First-principles data

Calculations on an In atom (with a share of the trapped electrons; neighbours O at 2.18, 2.19, 2.23 and 2.56 Å; nearest metal In at 2.95 Å; 1.73 Å from the defect) at an O vacancy with one H 3.5 Å away (charge -1; as H on metal; the missing O was bonded to 2 In and 1 Ga; the metals nearest to the vacant site are In at 1.7 Å, In at 1.8 Å, In at 2.1 Å, In at 3.0 Å and In at 3.6 Å) in amorphous In-Ga-Zn oxide (In:Ga:Zn = 4:1:1) with LAK on r2SCAN geometries (remark: such values missed their lab check, which had only other elements; a learned potential made the glass; it may ionize in a larger cell; metals trap two of the electrons, and in HSE06 such forms are almost never as stable as charge +1) yield a quadrupole coupling C_Q of ¹¹⁵In of 198 MHz and a field-gradient asymmetry η of 0.67.
Calculations on an In_i center in θ-Al2O3 (at the energy minimum of the migration path) with r²SCAN (remark: a rival form or path lies close; not checked against measurements) yield a relaxation volume (charge +1, Fermi level at the valence band top) of 29.0 Å³ and a relaxation volume (charge +1, Fermi level at the conduction band bottom) of 36.2 Å³.
With HSE06 on r2SCAN geometries, we obtain for an O atom (bonded to 2 In and 1 Ga; 2.80 Å from the defect) at an O vacancy holding two H (charge 0; as two H on metals; the missing O was bonded to 2 In and 1 Ga; nearest metals Ga at 1.9 Å, In at 2.0 Å, In at 2.1 Å, In at 3.4 Å and In at 3.8 Å) in non-crystalline In-Ga oxide of metal composition In:Ga = 2:1 (remark: such values missed their lab check; a learned potential made the glass; the structure isn't a minimum in HSE06; includes a lasting rearrangement of the glass) a quadrupole coupling C_Q of ¹⁷O of 5.30 MHz.
Calculations on a P_i center in zinc-blende InP (C2-symmetric defect with net charge -1) with RPBE at r2SCAN's lattice (remark: may depend on the cell's size and k-points) yield a bond length P-P (at the defect) of 2.204 Å.
Calculations on the reaction Ru(hfac)2(CO)2* → Ru(hfac)(CO)2* + hfac* on Ru(0001) precovered with 23.9 B per nm² (1.59 nm² cell, hfac: hexafluoroacetylacetonate) with optB88-vdW//rev-vdW-DF2 (remark: the same calculation in rev-vdW-DF2 missed its lab check on clean surfaces' barriers; the surface itself rearranges; the search may have missed a lower arrangement of the layer; only an estimate, as no saddle converged) yield an activation barrier from the adsorbed reactant of 0.99 eV and an energy of the transition state relative to the gas-phase reactant of -0.39 eV.
With r2SCAN with HSE06 band edges + a polaron self-interaction correction, we obtain for a Ba_Zn center in ordered ZnSe0.25S0.75 (space group P-43m) (chemically ordered alloy) (remark: the host's gap may be too narrow) a transition level above valence band (+1/0) of 0.14 eV and a transition level below conduction band (+1/0) of 2.89 eV.
Calculations on the F_O-Al_Ti associate in antiferrodistortive SrTiO3 (charge 0, on the O site with 2 Ti at 1.96 Å and 4 Sr at 2.76 Å, atom: F with 1 Al at 1.95 Å, 1 Ti at 2.21 Å and 4 Sr at 2.71 to 2.84 Å, part of the defect) with r2SCAN ΔSCF (remark: such values missed their lab check, which had only other elements) yield a core-level F 1s binding-energy shift (relative to F on O's site at charge +1) of 0.14 eV, an initial-state part of the F 1s shift (relative to F on O's site at charge +1) of -0.02 eV and a final-state (screening) part of the F 1s shift (relative to F on O's site at charge +1) of 0.16 eV.
Calculations on the band of the Hf-Cl stretch of Cl bonded to Hf (one mode per cell) at the reacting site after the step HfCl4 → HfCl3* + Cl* on clean W(110) (supercell cross-section 1.1 nm²) with PBEsol (remark: such values missed their lab check in r2SCAN+rVV10; the product may have lower forms) yield a harmonic wavenumber of 363 cm-1.